## ordered AlP0.25Sb0.25As0.5 (I-4, tetragonal), (110) plane strained biaxially by +0.8%
GFN1-xTB (tight binding) results
elastic strain energy: 1.106 meV/atom
mean in-plane stress (negative in compression): 0.989 GPa

## ordered In0.5Ga0.5Se, two-dimensional crystal, uniaxially strained by +3.2% along a shortest lattice vector
PET-OMAD-S (machine-learned potential) results
elastic strain energy: 4.919 meV/atom
uniaxial stress (tension positive): 1.519 N/m

## PbSbAsO6 (P312, trigonal), +2.4% (0001) biaxial strain, out-of-plane dimension fixed
LDA results
elastic strain energy: 17.29 meV/atom
mean in-plane stress (negative in compression): 8.607 GPa

## monoclinic Cu2SnS3, +2.4% (001) biaxial strain, out-of-plane dimension fixed
r2SCAN results
elastic strain energy: 11.23 meV/atom
mean in-plane stress (negative in compression): 3.789 GPa

## HfZrSeS3O2, two-dimensional crystal, ε_biax = +1% in plane
PET-OMat-S (machine-learned potential) results
elastic strain energy: 1.574 meV/atom
average in-plane stress σ2D (+ tensile, − compressive): 1.130 N/m

## ordered Mg0.875Zn0.125O (P2/m, monoclinic), (010) plane strained biaxially by +1.5%
MACE-MPA-0+D3(BJ) (machine-learned potential) results
elastic strain energy: 4.691 meV/atom
mean in-plane stress (negative in compression): 5.217 GPa

## ordered Hf0.5Zr0.5NbO4 (P-4m2, tetragonal), +2% (001) biaxial strain, out-of-plane dimension fixed
PBE results
elastic strain energy: 15.08 meV/atom
mean in-plane stress (negative in compression): 10.95 GPa

## ordered Ge0.375Si0.625 (Amm2, orthorhombic), +2% (100) biaxial strain, out-of-plane dimension fixed
Tersoff (force field) results
elastic strain energy: 10.96 meV/atom
mean in-plane stress (negative in compression): 4.009 GPa

## HgInAlTe4 (I-4, tetragonal), +2.4% [110] uniaxial strain
MACE-MPA-0 (machine-learned potential) results
elastic strain energy: 2.129 meV/atom
tension-positive uniaxial stress: 0.778 GPa

## cubic SrTiO3 (Pm-3m, cubic), +2.4% [111] uniaxial strain
SevenNet-0 (machine-learned potential) results
elastic strain energy: 5.252 meV/atom
tension-positive uniaxial stress: 5.716 GPa

## ScTi3N4 (Pm-3m, cubic), (001) plane strained biaxially by +1%
GFN1-xTB (tight binding) results
elastic strain energy: 2.122 meV/atom
mean in-plane stress (negative in compression): 2.936 GPa

## Na2Nb3S6 (R32), +1% uniaxial strain along [0001]
PET-MAD-S 1.6 (machine-learned potential) results
elastic strain energy: 0.584 meV/atom
tension-positive uniaxial stress: 0.941 GPa

## A15 Nb3Al (Pm-3n, cubic), (110) plane strained biaxially by -1%
PET-OMat-S (machine-learned potential) results
elastic strain energy: 1.689 meV/atom
mean in-plane stress (negative in compression): -1.620 GPa

## ordered Ge1.5Si1.5N4 (Pm, monoclinic), (001) plane strained biaxially by -2%
PET-MAD-S 1.6+D3(BJ) (machine-learned potential) results
elastic strain energy: 12.27 meV/atom
mean in-plane stress (negative in compression): -8.915 GPa

## SiO2 (P6222, hexagonal), (10-10) plane strained biaxially by +1.6%
Tersoff (force field) results
elastic strain energy: 3.429 meV/atom
mean in-plane stress (negative in compression): 2.417 GPa

## TiO2-II (Pbcn, orthorhombic), +1% (010) biaxial strain, out-of-plane dimension fixed
PBEsol results
elastic strain energy: 2.939 meV/atom
mean in-plane stress (negative in compression): 5.096 GPa

## Ba2NbSnO6 (P4/mmm), +1.5% biaxial strain in the (001) plane
MACE-MPA-0 (machine-learned potential) results
elastic strain energy: 4.987 meV/atom
mean in-plane stress (negative in compression): 3.502 GPa

## SnSi2Ge3 (I-4m2, tetragonal), (001) plane strained biaxially by +2%
GFN1-xTB (tight binding) results
elastic strain energy: 5.739 meV/atom
mean in-plane stress (negative in compression): 1.835 GPa

## Cd4Mn2Se3Te3 (Pm), -2.4% biaxial strain in the (001) plane
PET-OMat-S+D3(BJ) (machine-learned potential) results
elastic strain energy: 7.680 meV/atom
mean in-plane stress (negative in compression): -1.699 GPa

## FeCoNi (P3m1, trigonal), -2% [0001] uniaxial strain
MEAM (force field) results
elastic strain energy: 3.774 meV/atom
tension-positive uniaxial stress: -5.343 GPa

## ordered Ni3Ge0.5Si0.5 (P4/mmm, tetragonal), (001) plane strained biaxially by -2%
PBEsol results
elastic strain energy: 9.161 meV/atom
mean in-plane stress (negative in compression): -7.335 GPa

## α-Ga2O3 (R-3c), +1.2% uniaxial strain along [11-20]
PET-OMAD-S (machine-learned potential) results
elastic strain energy: 1.189 meV/atom
tension-positive uniaxial stress: 3.274 GPa

## Pd5CdAs (P4/mmm, tetragonal), -2.25% [001] uniaxial strain
MACE-MPA-0 (machine-learned potential) results
elastic strain energy: 3.044 meV/atom
tension-positive uniaxial stress: -2.577 GPa

## cubic perovskite LaAlO3, +1.5% [110] uniaxial strain
PBE results
elastic strain energy: 2.399 meV/atom
tension-positive uniaxial stress: 4.712 GPa

## La3AlC (Pm-3m), -3% biaxial strain in the (001) plane
PET-MAD-S 1.6 (machine-learned potential) results
elastic strain energy: 25.33 meV/atom
mean in-plane stress (negative in compression): -5.172 GPa

## ordered Mo0.5W0.5S2, two-dimensional crystal, ε_biax = +6% in plane
Stillinger-Weber (force field) results
elastic strain energy: 77.37 meV/atom
average in-plane stress σ2D (+ tensile, − compressive): 6.307 N/m

## ordered In0.75Al0.25N (Pm, monoclinic), +3% (001) biaxial strain, out-of-plane dimension fixed
PBEsol results
elastic strain energy: 24.77 meV/atom
mean in-plane stress (negative in compression): 9.024 GPa

## CdAl2HfO6 (P-3m1, trigonal), (0001) plane strained biaxially by -1.5%
LDA results
elastic strain energy: 4.054 meV/atom
mean in-plane stress (negative in compression): -3.864 GPa

## zinc-blende InSb (F-43m, cubic), -1% [111] uniaxial strain
r2SCAN results
elastic strain energy: 0.719 meV/atom
tension-positive uniaxial stress: -0.680 GPa

## ordered Si0.125Ge0.875 (P-43m, cubic), (001) plane strained biaxially by -1.5%
SevenNet-l3i5 (machine-learned potential) results
elastic strain energy: 3.512 meV/atom
mean in-plane stress (negative in compression): -1.630 GPa

## MoTiTe4 (P4/mmm, tetragonal), (001) plane strained biaxially by -0.75%
SevenNet-0 (machine-learned potential) results
elastic strain energy: 1.316 meV/atom
mean in-plane stress (negative in compression): -1.108 GPa

## K2Li3GaO4 (P21/c, monoclinic), (001) plane strained biaxially by -1.6%
PBE results
elastic strain energy: 2.598 meV/atom
mean in-plane stress (negative in compression): -1.855 GPa